Relaxed structures from a DFT study of interstitial C near the interface of Al2O3 on 4H-SiC(0001)

They can include metastable forms and reference structures, such as a clean host or a free molecule. Learned potentials proposed many of the starting structures, and made any amorphous part.

A periodic cell (Al50C76H4O81Si75, charge +2), relaxed in HSE06:
286
Lattice="11.0974 0 0 -0.4268 11.0892 0 0.2194 0.2714 24.2736" pbc="T T T"
C 8.17 0.794 0.126
C 10.31 3.099 0.24
C 7.295 3.74 0.221
C 4.267 4.44 0.179
C 6.474 6.655 0.22
C 0.415 8.209 0.193
C 8.676 8.917 0.233
C 5.576 9.632 0.178
C 2.562 10.495 0.244
C 5.158 1.522 0.312
C 3.42 7.525 0.264
C 2.206 2.341 0.354
C 1.28 5.247 0.389
C 9.443 5.982 0.425
C 0.015 0.151 0.482
Si 6.454 0.268 0.816
Si 8.585 2.531 0.815
Si 4.726 6.195 0.773
Si 6.871 8.395 0.796
Si 5.59 3.273 0.859
Si 7.713 5.447 0.912
Si 1.703 7.014 0.88
Si 3.917 9.212 0.9
Si 8.863 10.654 0.94
Si 3.478 1.081 0.98
Si 0.474 1.985 0.967
Si 2.633 4.07 1.011
Si 9.895 7.698 0.995
Si 0.952 9.8 0.953
Si 10.694 4.769 1.081
C 6.453 0.304 2.727
C 8.585 2.529 2.732
C 4.723 6.232 2.704
C 6.894 8.445 2.711
C 3.458 1.065 2.821
C 0.48 1.826 2.808
C 5.588 3.275 2.755
C 7.718 5.476 2.791
C 1.74 6.98 2.779
C 9.866 7.714 2.841
C 3.874 9.216 2.771
C 0.899 9.932 2.793
C 8.996 10.672 2.785
C 2.605 4.031 2.852
C 10.704 4.754 2.9
Si 1.755 0.575 3.438
Si 9.847 1.321 3.421
Si 6.875 2.037 3.379
Si 3.902 2.798 3.446
Si 8.98 4.246 3.449
Si 6.004 5.003 3.398
Si 3.039 5.767 3.426
Si 8.143 7.207 3.418
Si 5.172 7.953 3.364
Si 2.189 8.689 3.436
Si 10.277 9.436 3.442
Si 7.282 10.163 3.406
Si 4.329 10.92 3.422
Si 0.904 3.54 3.494
Si 0.049 6.491 3.477
C 1.75 0.565 5.31
C 9.861 1.311 5.303
C 6.873 2.039 5.277
C 3.893 2.787 5.32
C 8.997 4.255 5.325
C 6.011 5.007 5.288
C 3.035 5.753 5.311
C 0.049 6.485 5.342
C 8.149 7.22 5.302
C 5.168 7.959 5.267
C 2.181 8.698 5.312
C 10.29 9.448 5.311
C 7.298 10.17 5.288
C 4.317 10.917 5.3
C 0.904 3.523 5.351
Si 6.45 0.316 5.925
Si 3.464 1.059 5.936
Si 8.569 2.534 5.94
Si 5.606 3.282 5.928
Si 7.719 5.496 5.935
Si 4.744 6.241 5.932
Si 9.857 7.718 5.943
Si 6.868 8.448 5.93
Si 3.895 9.19 5.933
Si 0.902 9.928 5.945
Si 9.002 10.673 5.933
Si 0.473 1.794 5.951
Si 2.616 4.024 5.952
Si 10.709 4.755 5.96
Si 1.757 6.973 5.959
C 6.444 0.312 7.801
C 3.463 1.059 7.809
C 0.48 1.789 7.823
C 8.57 2.533 7.818
C 5.612 3.285 7.808
C 2.616 4.019 7.828
C 10.715 4.752 7.832
C 7.733 5.503 7.81
C 4.747 6.241 7.814
C 1.757 6.966 7.835
C 9.862 7.721 7.811
C 6.868 8.452 7.81
C 3.889 9.191 7.819
C 0.907 9.919 7.819
C 9.005 10.673 7.808
Si 8.14 0.804 8.443
Si 5.176 1.556 8.426
Si 10.283 3.017 8.44
Si 4.329 4.513 8.444
Si 8.574 8.945 8.446
Si 10.722 11.146 8.442
Si 2.192 2.291 8.451
Si 7.313 3.793 8.462
Si 1.328 5.239 8.469
Si 9.437 6.002 8.455
Si 6.457 6.725 8.461
Si 3.465 7.466 8.46
Si 0.472 8.194 8.461
Si 5.596 9.68 8.466
Si 2.61 10.428 8.457
C 8.123 0.795 10.333
C 5.177 1.569 10.292
C 10.275 3 10.312
C 4.332 4.505 10.333
C 9.457 6.016 10.323
C 6.464 6.721 10.341
C 8.572 8.951 10.318
C 10.729 11.131 10.32
C 2.199 2.295 10.354
C 7.328 3.813 10.373
C 1.326 5.22 10.37
C 3.456 7.461 10.353
C 0.483 8.182 10.353
C 5.587 9.676 10.37
C 2.61 10.441 10.355
Si 0.475 1.777 10.901
Si 8.564 2.516 10.892
Si 5.627 3.282 10.913
Si 2.629 4.017 10.94
Si 10.685 4.737 10.947
Si 4.763 6.237 10.945
Si 9.001 10.667 10.906
Si 6.409 0.319 10.973
Si 3.489 1.082 10.954
Si 7.783 5.561 11.038
Si 1.753 6.936 10.966
Si 9.856 7.737 10.965
Si 6.873 8.438 11
Si 3.878 9.185 10.955
Si 0.91 9.901 10.959
H 0.499 1.731 12.377
H 4.729 6.207 12.436
O 10.562 4.652 12.529
O 9.087 10.734 12.54
O 6.198 0.408 12.61
O 3.632 1.176 12.629
O 8.463 2.436 12.555
O 5.628 3.198 12.585
O 2.794 4.024 12.619
O 1.838 6.887 12.627
O 9.748 7.909 12.618
O 6.909 8.309 12.597
O 3.759 9.284 12.605
O 0.902 9.713 12.609
O 7.981 5.735 12.664
Al 4.053 2.918 13.526
Al 8.098 7.426 13.548
Al 4.263 10.863 13.476
Al 2.05 8.5 13.65
Al 6.913 2.31 13.705
Al 9.366 4.059 13.665
Al 10.143 9.431 13.689
Al 9.568 1.032 13.752
Al 2.568 5.416 13.911
O 10.335 2.594 14.162
O 10.44 11.092 14.452
O 7.966 1.014 14.596
O 5.116 1.909 14.615
O 7.733 3.739 14.559
O 8.693 8.887 14.625
O 2.746 10.126 14.607
O 3.941 4.38 14.716
O 2.903 7.083 14.703
O 0.509 8.821 14.785
Al 1.064 10.952 14.848
O 1.281 4.523 14.941
O 1.984 1.585 14.955
Al 0.718 2.769 15.066
O 9.759 5.195 15.061
O 5.192 10.423 15.101
O 7.622 6.805 15.243
Al 7.926 5.108 15.675
Al 6.693 11.164 15.762
Al 0.156 5.482 15.93
Al 3.871 9.584 16.024
Al 4.734 1.376 16.237
Al 8.152 8.348 16.219
Al 4.438 4.39 16.397
Al 2.863 7.157 16.452
O 1.004 6.877 16.588
Al 0.397 8.603 16.616
O 10.96 2.391 16.681
O 6.218 4.373 16.729
O 0.579 10.615 16.657
O 4.556 7.985 16.799
O 6.395 1.365 16.872
O 2.347 8.871 16.871
O 7.392 10.022 16.911
O 3.554 11.071 17.021
O 4.073 2.776 17.144
O 9.711 8.413 17.141
O 3.258 5.539 17.246
O 8.799 4.971 17.299
Al 0.357 0.956 17.513
Al 6.846 2.938 17.635
O 0.314 4.731 17.597
Al 10.01 3.587 17.732
O 7.274 7.415 17.732
Al 2.013 10.466 17.788
O 8.524 2.556 18.015
Al 5.608 7.753 18.199
O 1.941 1.125 18.276
Al 1.851 5.21 18.356
Al 8.518 6.321 18.357
Al 3.299 2.173 18.605
O 0.555 8.915 18.618
Al 7.08 10.295 18.673
O 10.438 0.363 18.886
O 5.52 9.46 18.905
Al 9.904 8.737 18.962
O 2.342 3.609 19.171
O 6.141 3.41 19.328
Al 9.101 1.605 19.437
O 10.492 2.87 19.36
O 9.776 7.009 19.372
O 2.595 10.046 19.382
O 7.388 0.802 19.547
O 4.578 1.16 19.511
O 5.332 6.424 19.509
O 8.229 9.305 19.53
O 1.711 6.437 19.684
Al 4.251 10.42 19.687
O 8.045 5.408 19.793
Al 1.81 8.366 19.785
Al 6.386 5.051 19.961
Al 0.965 2.958 20.101
Al 5.924 2.009 20.427
O 3.457 8.188 20.519
Al 10.622 11.25 20.611
O 10.203 9.475 20.83
O 1.528 1.434 20.885
Al 9.368 6.176 20.921
Al 4.422 6.903 21.035
O 9.603 1.092 21.189
O 0.705 4.216 21.256
Al 1.505 5.833 21.43
Al 8.487 9.144 21.354
O 1.389 8.879 21.508
O 4.48 10.342 21.463
O 4.415 2.597 21.588
O 3.41 5.51 21.62
O 10.948 6.753 21.734
O 8.269 7.365 21.689
O 7.201 2.303 21.782
O 6.394 5.11 21.804
O 5.728 7.865 21.842
O 7.25 10.316 21.94
Al 2.99 1.483 22.023
O 9.214 4.647 22.034
Al 3.007 9.319 22.016
Al 8.247 0.895 22.356
O 0.108 11.013 22.402
Al 7.62 3.925 22.53
Al -0.049 8.435 22.456
Al 5.724 9.575 22.489
Al 3.937 4.091 22.616
Al 6.866 6.762 22.564
Al 10.833 4.282 22.761
O 2.657 10.984 23.015
O 3.555 8.089 23.128
O 9.36 9.183 23.105
O 2.581 2.796 23.174
O 1.229 5.305 23.257
H 5.352 1.791 23.492
C -0.085 11.301 23.503
H 9.709 6.298 23.61

A periodic cell (Al50C76H4O81Si75, charge +1, net moment 1 μB), relaxed in HSE06:
286
Lattice="11.0974 0 0 -0.4268 11.0892 0 0.2194 0.2714 24.2736" pbc="T T T"
C 8.165 0.802 0.126
C 7.292 3.748 0.224
C 4.263 4.449 0.183
C 6.473 6.665 0.224
C 0.411 8.221 0.189
C 8.667 8.927 0.23
C 5.571 9.638 0.183
C 2.555 10.499 0.247
C 5.155 1.529 0.316
C 10.307 3.111 0.261
C 3.416 7.532 0.262
C 0.058 0.15 0.423
C 2.198 2.355 0.373
C 1.276 5.258 0.394
C 9.441 5.99 0.429
Si 6.459 0.275 0.813
Si 8.587 2.537 0.812
Si 4.723 6.204 0.771
Si 6.875 8.41 0.799
Si 5.586 3.28 0.857
Si 7.714 5.456 0.91
Si 1.69 7.033 0.871
Si 3.904 9.224 0.896
Si 0.884 9.868 0.91
Si 8.934 10.684 0.896
Si 3.47 1.088 0.979
Si 0.452 1.934 0.959
Si 2.624 4.076 1.014
Si 9.896 7.711 0.983
Si 10.69 4.772 1.083
C 6.455 0.311 2.727
C 8.585 2.534 2.735
C 4.722 6.241 2.705
C 6.894 8.452 2.714
C 3.459 1.072 2.824
C 0.483 1.835 2.818
C 5.588 3.282 2.757
C 7.719 5.483 2.792
C 1.74 6.989 2.776
C 9.867 7.723 2.838
C 3.875 9.223 2.771
C 0.903 9.939 2.783
C 9.007 10.68 2.766
C 2.606 4.04 2.857
C 10.705 4.763 2.906
Si 1.75 0.576 3.432
Si 9.854 1.323 3.413
Si 6.877 2.043 3.375
Si 3.9 2.804 3.443
Si 8.982 4.251 3.446
Si 6.004 5.011 3.394
Si 3.036 5.777 3.422
Si 8.147 7.216 3.412
Si 5.172 7.963 3.359
Si 2.181 8.704 3.422
Si 10.287 9.449 3.428
Si 7.295 10.173 3.389
Si 4.33 10.926 3.416
Si 0.903 3.542 3.49
Si 0.05 6.501 3.47
C 1.753 0.57 5.311
C 9.861 1.316 5.302
C 6.874 2.045 5.277
C 3.893 2.793 5.321
C 8.998 4.26 5.325
C 6.011 5.013 5.288
C 3.036 5.76 5.311
C 0.051 6.492 5.341
C 8.151 7.226 5.301
C 5.169 7.965 5.267
C 2.183 8.704 5.309
C 10.292 9.454 5.308
C 7.303 10.177 5.281
C 4.319 10.922 5.299
C 0.905 3.53 5.353
Si 6.452 0.321 5.917
Si 3.464 1.064 5.931
Si 0.474 1.799 5.945
Si 8.571 2.538 5.934
Si 5.606 3.287 5.923
Si 2.616 4.031 5.948
Si 7.72 5.502 5.93
Si 4.744 6.248 5.927
Si 9.859 7.726 5.936
Si 6.871 8.456 5.921
Si 3.895 9.196 5.926
Si 0.904 9.933 5.938
Si 9.005 10.679 5.926
Si 10.711 4.762 5.955
Si 1.758 6.982 5.953
C 6.446 0.316 7.798
C 3.465 1.063 7.808
C 0.481 1.794 7.822
C 8.572 2.538 7.817
C 5.613 3.29 7.807
C 2.618 4.024 7.829
C 10.716 4.757 7.832
C 7.734 5.508 7.809
C 4.748 6.246 7.814
C 1.759 6.97 7.834
C 9.863 7.726 7.809
C 6.87 8.457 7.807
C 3.891 9.196 7.818
C 0.909 9.923 7.817
C 9.007 10.677 7.806
Si 8.142 0.808 8.439
Si 5.177 1.56 8.422
Si 2.193 2.296 8.448
Si 10.285 3.021 8.436
Si 4.33 4.518 8.442
Si 8.576 8.95 8.442
Si 10.724 11.15 8.439
Si 7.314 3.797 8.459
Si 1.329 5.244 8.467
Si 9.438 6.006 8.451
Si 6.458 6.731 8.457
Si 3.466 7.471 8.457
Si 0.473 8.198 8.457
Si 5.598 9.685 8.461
Si 2.611 10.432 8.453
C 8.125 0.798 10.331
C 5.179 1.572 10.29
C 10.276 3.003 10.31
C 4.334 4.508 10.334
C 9.458 6.019 10.322
C 6.465 6.726 10.337
C 8.574 8.954 10.317
C 10.731 11.134 10.32
C 2.2 2.299 10.354
C 7.329 3.815 10.374
C 1.328 5.223 10.372
C 3.457 7.465 10.352
C 0.483 8.184 10.35
C 5.59 9.681 10.368
C 2.611 10.444 10.354
Si 0.477 1.78 10.898
Si 8.566 2.518 10.891
Si 5.628 3.284 10.915
Si 2.631 4.02 10.941
Si 10.685 4.739 10.946
Si 4.765 6.241 10.943
Si 9.003 10.669 10.905
Si 6.411 0.324 10.97
Si 3.491 1.084 10.95
Si 7.783 5.565 11.035
Si 1.754 6.94 10.966
Si 9.858 7.74 10.963
Si 6.875 8.442 10.998
Si 3.881 9.19 10.953
Si 0.911 9.902 10.959
H 0.498 1.736 12.375
H 4.733 6.212 12.434
O 10.559 4.647 12.527
O 9.087 10.732 12.539
O 6.203 0.417 12.609
O 3.634 1.175 12.626
O 8.468 2.433 12.554
O 5.627 3.195 12.588
O 2.797 4.025 12.622
O 1.836 6.893 12.628
O 9.749 7.908 12.617
O 6.912 8.312 12.596
O 3.768 9.289 12.602
O 0.903 9.708 12.607
O 7.975 5.74 12.66
Al 4.051 2.908 13.529
Al 8.097 7.423 13.549
Al 4.268 10.864 13.481
Al 6.915 2.299 13.701
Al 9.372 4.049 13.67
Al 2.046 8.498 13.656
Al 10.145 9.425 13.694
Al 9.571 1.025 13.755
Al 2.57 5.405 13.922
O 10.339 2.586 14.169
O 10.442 11.086 14.452
O 7.968 1.006 14.595
O 5.111 1.889 14.613
O 7.735 3.733 14.554
O 8.694 8.879 14.628
O 2.748 10.119 14.604
O 3.943 4.367 14.725
O 2.905 7.072 14.705
O 0.511 8.823 14.792
O 1.989 1.578 14.947
O 1.281 4.511 14.946
Al 1.064 10.945 14.862
Al 0.72 2.755 15.081
O 9.763 5.187 15.06
O 5.202 10.402 15.092
O 7.625 6.795 15.241
Al 7.929 5.097 15.68
Al 6.693 11.155 15.764
Al 0.156 5.471 15.939
Al 3.879 9.572 16.021
Al 4.735 1.379 16.246
Al 8.154 8.338 16.227
Al 4.441 4.383 16.41
Al 2.861 7.148 16.457
O 1.002 6.872 16.578
Al 0.396 8.597 16.633
O 10.966 2.372 16.692
O 6.223 4.357 16.733
O 0.581 10.617 16.666
O 4.557 7.968 16.799
O 6.399 1.362 16.867
O 2.352 8.867 16.864
O 7.391 10.011 16.91
O 3.561 11.064 17.005
O 9.709 8.411 17.146
O 4.072 2.771 17.155
O 8.807 4.957 17.297
O 3.255 5.528 17.252
Al 0.361 0.948 17.554
O 0.323 4.719 17.601
Al 6.853 2.924 17.655
Al 10.017 3.573 17.746
O 7.272 7.393 17.727
Al 2.024 10.468 17.783
O 8.534 2.541 18.026
Al 5.608 7.74 18.207
O 1.96 1.123 18.278
Al 1.856 5.193 18.379
Al 8.513 6.3 18.365
Al 3.309 2.168 18.628
O 0.56 8.885 18.607
Al 7.08 10.284 18.676
O 10.462 0.339 18.924
O 5.517 9.451 18.894
Al 9.907 8.722 18.982
O 2.344 3.596 19.189
O 6.132 3.399 19.334
Al 9.116 1.576 19.45
O 10.505 2.853 19.361
O 9.778 6.984 19.365
O 2.595 10.043 19.372
O 7.393 0.79 19.536
O 4.588 1.145 19.508
O 5.335 6.412 19.515
O 8.214 9.278 19.526
O 1.716 6.43 19.688
Al 4.251 10.397 19.697
O 8.049 5.375 19.791
Al 1.82 8.357 19.779
Al 6.388 5.04 19.974
Al 0.965 2.946 20.128
Al 5.91 2.004 20.445
O 3.481 8.196 20.491
Al 10.635 11.217 20.697
O 10.185 9.422 20.81
O 1.518 1.424 20.913
Al 9.382 6.169 20.932
Al 4.417 6.904 21.043
O 9.59 1.079 21.189
O 0.696 4.223 21.259
Al 8.47 9.115 21.358
Al 1.478 5.854 21.451
O 1.407 8.855 21.485
O 4.485 10.337 21.465
O 4.395 2.592 21.587
O 3.402 5.517 21.627
O 10.943 6.78 21.742
O 8.242 7.333 21.658
O 7.193 2.296 21.784
O 6.39 5.098 21.81
O 5.725 7.86 21.849
O 7.243 10.31 21.935
O 9.219 4.634 22.037
Al 3.002 9.329 22.022
Al 2.961 1.481 22.054
Al 8.249 0.887 22.367
O 0.061 10.832 22.44
Al 7.624 3.916 22.535
Al -0.054 8.519 22.459
Al 5.722 9.57 22.498
Al 3.922 4.093 22.623
Al 6.86 6.752 22.569
Al 10.835 4.256 22.777
O 2.669 10.988 23.013
O 3.559 8.095 23.122
O 9.307 9.12 23.093
O 2.579 2.809 23.186
C 0.24 0.534 23.336
O 1.224 5.301 23.262
H 5.349 1.796 23.496
H 9.721 6.305 23.614

A periodic cell (Al50C76H4O81Si75), relaxed in HSE06:
286
Lattice="11.0974 0 0 -0.4268 11.0892 0 0.2194 0.2714 24.2736" pbc="T T T"
C 8.162 0.731 0.131
C 4.314 4.388 0.124
C 2.252 2.117 0.195
C 10.329 2.996 0.223
C 7.314 3.68 0.247
C 0.426 8.13 0.231
C 5.168 1.42 0.312
C 6.482 6.64 0.257
C 3.435 7.412 0.315
C 8.655 8.857 0.303
C 5.57 9.551 0.293
C 2.605 10.218 0.348
C -0.352 11.058 0.252
C 1.274 5.141 0.355
C 9.457 5.908 0.45
Si 6.482 0.194 0.847
Si 0.473 1.719 0.823
Si 8.598 2.45 0.807
Si 5.599 3.187 0.829
Si 2.645 3.917 0.845
Si 4.75 6.121 0.789
Si 3.488 0.837 0.911
Si 7.719 5.395 0.915
Si 1.699 6.919 0.884
Si 6.886 8.348 0.871
Si 0.901 9.797 0.948
Si 9 10.616 0.865
Si 9.903 7.631 1.011
Si 3.909 9.085 1.03
Si 10.702 4.658 1.074
C 0.496 1.714 2.733
C 8.597 2.452 2.736
C 5.595 3.193 2.741
C 2.613 3.92 2.744
C 4.737 6.147 2.723
C 6.466 0.229 2.756
C 3.468 0.956 2.784
C 7.725 5.406 2.804
C 1.744 6.887 2.787
C 6.906 8.37 2.773
C 0.894 9.836 2.826
C 9.02 10.603 2.768
C 10.712 4.664 2.896
C 9.874 7.635 2.866
C 3.904 9.1 2.874
Si 1.759 0.475 3.412
Si 9.872 1.235 3.39
Si 6.886 1.961 3.374
Si 3.901 2.694 3.389
Si 0.918 3.426 3.423
Si 8.988 4.165 3.44
Si 6.011 4.917 3.393
Si 3.041 5.659 3.385
Si 8.158 7.133 3.437
Si 5.192 7.86 3.415
Si 2.182 8.607 3.449
Si 10.287 9.37 3.445
Si 7.315 10.098 3.406
Si 4.338 10.833 3.433
Si 0.056 6.405 3.473
C 1.758 0.491 5.306
C 9.873 1.241 5.295
C 6.881 1.97 5.283
C 3.896 2.71 5.291
C 0.915 3.442 5.311
C 9.004 4.184 5.326
C 6.019 4.93 5.294
C 3.041 5.665 5.293
C 0.055 6.409 5.348
C 8.158 7.146 5.327
C 5.182 7.876 5.313
C 2.184 8.617 5.335
C 10.29 9.375 5.329
C 7.309 10.103 5.303
C 4.324 10.846 5.319
Si 6.458 0.247 5.927
Si 3.466 0.989 5.924
Si 0.482 1.722 5.932
Si 8.579 2.462 5.931
Si 5.606 3.207 5.915
Si 2.62 3.943 5.925
Si 10.721 4.677 5.94
Si 7.725 5.423 5.937
Si 4.747 6.159 5.934
Si 9.865 7.648 5.948
Si 6.881 8.38 5.945
Si 3.899 9.115 5.939
Si 0.906 9.856 5.942
Si 9.011 10.608 5.934
Si 1.765 6.893 5.952
C 6.449 0.251 7.813
C 3.465 0.998 7.81
C 0.481 1.73 7.819
C 8.573 2.471 7.823
C 5.61 3.222 7.807
C 2.616 3.954 7.816
C 10.72 4.687 7.827
C 7.736 5.439 7.82
C 4.748 6.174 7.827
C 1.765 6.9 7.839
C 9.868 7.66 7.825
C 6.876 8.392 7.834
C 3.894 9.13 7.835
C 0.91 9.858 7.827
C 9.01 10.616 7.819
Si 5.177 1.496 8.425
Si 2.192 2.231 8.443
Si 10.286 2.958 8.439
Si 4.326 4.448 8.441
Si 10.726 11.089 8.443
Si 8.144 0.745 8.451
Si 7.312 3.732 8.462
Si 1.331 5.177 8.461
Si 9.441 5.941 8.455
Si 6.461 6.664 8.47
Si 3.469 7.406 8.468
Si 0.479 8.131 8.463
Si 8.583 8.89 8.458
Si 5.598 9.621 8.478
Si 2.612 10.369 8.458
C 8.123 0.748 10.347
C 5.175 1.519 10.296
C 2.195 2.246 10.349
C 10.273 2.955 10.321
C 4.325 4.453 10.335
C 9.458 5.97 10.33
C 8.578 8.909 10.338
C 10.731 11.084 10.327
C 7.322 3.765 10.382
C 1.326 5.174 10.368
C 6.467 6.671 10.36
C 3.46 7.415 10.37
C 0.487 8.128 10.363
C 5.585 9.627 10.391
C 2.608 10.39 10.363
Si 3.485 1.035 10.949
Si 0.475 1.731 10.902
Si 8.559 2.471 10.901
Si 5.617 3.235 10.922
Si 2.619 3.969 10.939
Si 9.006 10.629 10.929
Si 6.406 0.275 10.985
Si 10.688 4.694 10.951
Si 4.762 6.183 10.951
Si 1.759 6.887 10.974
Si 9.86 7.693 10.981
Si 6.877 8.394 11.01
Si 3.874 9.143 10.981
Si 0.908 9.85 10.96
Si 7.79 5.513 11.053
H 0.496 1.697 12.38
H 4.726 6.148 12.443
O 10.575 4.645 12.537
O 6.188 0.375 12.618
O 3.613 1.137 12.62
O 8.449 2.41 12.562
O 5.597 3.174 12.594
O 2.746 3.998 12.615
O 1.86 6.85 12.645
O 9.758 7.891 12.637
O 6.92 8.277 12.609
O 3.732 9.268 12.638
O 0.885 9.659 12.612
O 9.114 10.733 12.565
O 8.016 5.692 12.685
Al 3.978 2.906 13.541
Al 4.255 10.87 13.499
Al 8.132 7.459 13.579
Al 6.904 2.323 13.714
Al 9.337 4.129 13.674
Al 2.04 8.521 13.685
Al 10.206 9.446 13.71
Al 9.578 1.058 13.767
Al 2.541 5.477 13.894
O 10.318 2.645 14.175
O 10.521 11.142 14.438
O 7.962 1.019 14.604
O 5.061 1.912 14.605
O 7.729 3.754 14.57
O 8.739 8.93 14.645
O 2.717 10.186 14.637
O 3.898 4.45 14.671
O 2.866 7.15 14.753
O 0.506 8.752 14.813
O 2.054 1.756 14.865
O 1.241 4.642 14.939
Al 1.134 11.13 14.891
Al 0.72 2.876 15.049
O 9.708 5.275 15.08
O 5.171 10.441 15.116
O 7.608 6.882 15.246
Al 7.824 5.174 15.677
Al 6.653 11.221 15.796
Al 0.109 5.602 15.921
Al 3.857 9.672 16.087
Al 4.683 1.473 16.257
Al 4.402 4.511 16.344
Al 8.178 8.439 16.26
O 6.178 4.471 16.544
Al 2.882 7.241 16.512
Al 0.43 8.713 16.633
O 11.066 2.459 16.655
O 1.017 6.938 16.733
O 0.666 10.713 16.658
O 6.346 1.462 16.817
O 4.567 8.043 16.82
O 2.365 8.958 16.983
O 7.3 10.052 16.95
O 3.999 2.913 17.07
O 3.523 11.17 17.054
O 9.769 8.63 17.161
O 8.636 4.96 17.337
O 3.209 5.607 17.259
Al 6.969 3.055 17.44
Al 0.269 0.98 17.532
Al 9.94 3.584 17.637
O 0.138 4.841 17.556
O 8.576 2.424 17.732
O 7.31 7.483 17.727
Al 2.015 10.574 17.929
Al 5.635 7.734 18.209
O 1.897 1.259 18.308
Al 1.66 5.4 18.299
Al 8.473 6.348 18.439
Al 3.134 2.511 18.506
O 10.178 0.24 18.59
Al 7.014 10.357 18.73
O 0.633 9.153 18.779
O 6.408 3.5 19.045
Al 9.876 9.08 18.974
O 5.518 9.407 19.021
O 2.078 3.781 19.105
Al 9.072 1.508 19.299
O 10.34 2.864 19.268
O 9.711 7.219 19.367
O 7.285 0.893 19.497
O 5.341 6.45 19.519
O 8.203 9.447 19.627
O 2.676 10.56 19.632
O 1.523 6.475 19.735
O 4.181 1.78 19.8
O 7.983 5.514 19.889
O 3.379 8.176 20.033
Al 1.564 8.29 20.028
Al 4.147 9.735 20.042
Al 0.757 3.025 20.064
Al 6.284 4.989 20.112
Al 5.939 2.344 20.294
Al 2.88 0.909 20.668
O 1.146 1.402 20.749
Al 9.337 6.345 20.946
Al 4.355 7.053 20.936
O 5.089 3.822 21.003
O 10.218 9.677 21.024
O 9.466 1.137 21.193
O 0.519 4.276 21.22
Al 8.453 9.281 21.436
Al 10.995 0.312 21.476
Al 1.405 5.844 21.493
O 3.298 5.838 21.646
O 10.992 6.998 21.695
O 8.232 7.521 21.691
O 1.521 9.116 21.678
O 4.209 10.276 21.729
O 7.146 2.412 21.779
O 5.647 7.982 21.79
O 6.521 5.355 21.98
O 7.101 10.386 21.978
O 9.194 4.785 22.079
O 2.853 3.277 22.303
Al 8.119 0.978 22.376
Al 4.222 4.484 22.393
O 2.997 1.13 22.458
Al 7.609 4.038 22.568
Al 6.857 6.948 22.596
Al -0.063 8.657 22.566
Al 5.62 9.598 22.632
Al 10.74 4.241 22.78
Al 2.787 9.641 22.842
C 2.74 2.254 23.043
O -0.004 11.179 23.1
O 1.099 5.299 23.24
O 3.569 8.091 23.194
O 9.284 9.165 23.168
H 5.367 1.668 23.489
H 9.723 6.265 23.638
